O at an interstitial site in amorphous In-Zn oxide (In:Zn = 5:1 at. ratio), site whose q = 0 optimized structure is a peroxide, cation distances 2.26 and 2.33 Å (both In) for one O, 2.06 Å (Zn), 2.29 Å (In) and 2.36 Å (In) for the other; DD-PBE0 (remark: a learned potential made the glass; not checked against measurements, and a related check on crystals missed; a single hole may be bound too weakly; one site in one model; includes a lasting rearrangement of the glass; a lower form of another sort isn't counted); effective correlation energy U: -0.90 eV
Ti_Zr in ZrSi$_{2}$(021) (Si-terminated, site depth 4.3 Å), axes c < a < b; BEEF-vdW on rescaled rev-vdW-DF2 geometries (remark: the same calculation in rev-vdW-DF2 missed its lab check on pure metals); substitution energy (Ti taken from solid Ti, Zr returned to solid Zr): 0.60 eV; segregation energy (from the like site 4.6 Å deep, negative if this site is favored): 0.07 eV
reaction of H$_{2}$O$_{2}$ with Ge(OGeH$_{3}$)(OH)$_{2}$–OGeH$_{3}$ (model compound for GeO$_{2}$) in water that cleaves the Ge–O linkage but not the reagent's O–O bond, 3 additional explicit water molecules, 1 M etchant, associative mechanism; ωB97M-V/C-PCM//B3LYP-D4 (remark: this method missed its lab check; the change with temperature is unreliable); log10 of the Eyring rate per bond in s⁻¹ (80 °C, 1 mol/L of etchant): 2.5
m-HfO$_{2}$, nearest-neighbor Ba$_{Hf}$–S$_{O}$ pair, charge +1, spin 1/2, on the O site with 3 Hf at a mean 2.08 Å, about C1 symmetry, nucleus: O with 4 Hf at 2.12 to 2.29 Å and 1 O at 2.44 Å, 2.78 Å from the atom with the most spin; PBEsol on HSE06 geometries (remark: this charge is never the stable one); isotropic ¹⁷O hyperfine coupling a: -3.40 MHz; axial ¹⁷O hyperfine coupling b (A∥ = a + 2b): -2.37 MHz; quadrupole coupling eQVzz/h of ¹⁷O: -1.11 MHz; net spin on the atom (in its Voronoi cell): 0.016 electrons
monolayer 1T-HfSe2; r2SCAN+rVV10 (remark: a thin slab's edges, which may be those of its other face); valence band maximum relative to the vacuum level: -5.90 eV; conduction band minimum relative to the vacuum level: -4.94 eV
gaseous POF3, name: phosphoryl fluoride; binary-encounter-Bethe (BEB) theory on G0W0 levels//ωB97X-D3(BJ) (remark: this method missed its lab check); peak total electron-impact ionization cross section: 6.94 Å²
reaction CoCp(CO)2* → Co(cyclo[CCHCHCHCH])(CO)2* + H* on Si-terminated CoSi2(111) precovered with 8.1 Cl per nm², supercell area of 1.49 nm²; harmonic transition-state theory on RPBE//rev-vdW-DF2 (remark: the surface itself rearranges; the layer rearranges into a higher form than its reference, and a lower one may exist; may be too fast, as any rise to the separated fragments isn't counted; the reactant is unbound in this method, so this means little); log10 of the forward rate constant in s⁻¹ (200 °C): -28.8; log10 of the forward rate constant in s⁻¹ (300 °C): -21.8; log10 of the forward rate constant in s⁻¹ (400 °C): -16.8
alpha-quartz GeO$_{2}$ (space group No. 152), nearest-neighbor Hf$_{Ge}$–P$_{Ge}$ pair, most stable geometry for each charge state; HSE06 hybrid DFT (remark: not checked against measurements); lowest principal value of the elastic dipole (positive if it expands the crystal) (charge +1, Fermi level at the valence band top): -2.1 eV; middle principal value of the elastic dipole (positive if it expands the crystal) (charge +1, Fermi level at the valence band top): 2.6 eV; highest principal value of the elastic dipole (positive if it expands the crystal) (charge +1, Fermi level at the valence band top): 5.7 eV